## MgO (Fm-3m), B on Mg's site next to Na on Mg's site, charge -1, spin 1/2, about Cs symmetry, nucleus: B with 3 O at 1.52 to 1.57 Å, 2 Mg at 2.53 Å and 1 Na at 2.56 Å, part of the defect and with the most spin
r2SCAN on HSE06 geometries results
remark: in a test radical the isotropic part was over 25% off the all-electron value
isotropic ¹¹B hyperfine coupling constant: 673 MHz
A_dip(¹¹B) (A∥ = A_iso + 2A_dip): 37.4 MHz

## ZrCpCl3 adsorbed on Si-terminated ZrSi2(021) (axes c < a < b)
rev-vdW-DF2 results
vibrational zero-point energy change accompanying adsorption: 0.02 eV
net atoms-in-molecules (AIM) charge of the adsorbate: -0.36 e
work-function difference between the surface with and without the adsorbate, one adsorbate per 0.92 nm²: -0.59 eV
highest unscaled harmonic adsorbate frequency ω_max: 3162 cm⁻¹

## NbAl3 (I4/mmm), He migration by the interstitial mechanism, at the highest saddle for diffusion in three dimensions, He next to 1 Nb and 2 Al
DFT-r2SCAN results
shortest He-Nb interatomic distance: 1.72 angstrom
shortest He-Al interatomic distance: 1.99 angstrom
distance between the He atom and the closest Nb site of the perfect lattice: 1.48 angstrom
He jump distance: 2.37 angstrom

## non-crystalline Ga-Zn oxide of metal composition Ga:Zn = 2:1, O atom (bonded to 1 Ga and 3 Zn; 3.83 Å from the defect) at an O vacancy (charge 0; the missing O was bonded to 3 Ga; nearest metals Ga at 1.6 Å, Ga at 1.7 Å, Zn at 3.4 Å, Zn at 3.4 Å and Ga at 3.5 Å)
HSE06 on r2SCAN geometries results
remark: such values missed their lab check; a learned potential made the glass; includes a lasting rearrangement of the glass
C_Q (e²qQ/h) of ¹⁷O: 0.70 MHz

## 4H-SiC, P_Si–Sc_Si pair, 4H polytype, charge +1, spin 1/2, on the quasi-cubic site of Si and the quasi-cubic site of Si, about C1 symmetry, nucleus: Sc with 5 C at 2.09 to 2.93 Å, part of the defect, 2.15 Å from the atom with the most spin
PBEsol on HSE06 geometries results
remark: transition-metal guests' couplings missed their lab check; rough, as it's sensitive to the k-mesh
a_iso(⁴⁵Sc): -9.71 MHz
⁴⁵Sc dipolar hyperfine coupling constant T (A_∥ = a_iso + 2T): 23.7 MHz

## perovskite KTaO₃ with 6 Ta replaced by Nb in a supercell of 8 formula units, SQS, no configurational averaging, zero stress, space group: Cm
r2SCAN+rVV10 results
remark: not checked against measurements; one mode may be slightly unstable
maximum O displacement from the ideal position: 0.01 angstrom

## H abstraction from (CH₃)₃CNH₂* forming CH₃C(CH₂)(CH₃)NH₂* and H* on Ru(0001) functionalized with 2.5 acac per nm², 1.59 nm² cell, acac: acetylacetonate
RPBE//rev-vdW-DF2 results
remark: the reactant is unbound in this method, so this means little
E_TS − E_IS, with the adsorbed reactant as initial state: 0.21 eV

## baddeleyite (ZrO₂), Ga_Zr–Nb_Zr pair, charge -1, spin 1/2, about C1 symmetry, nucleus: Nb with 7 O at 1.99 to 2.28 Å, part of the defect and with the most spin
PBEsol on HSE06 geometries results
remark: transition-metal guests' couplings missed their lab check; much of the isotropic part may be the PAW potential's error; the PAW potential put a test molecule's isotropic part far off; the orbital term is left out, and may be large
isotropic HFCC of niobium-93: -110 MHz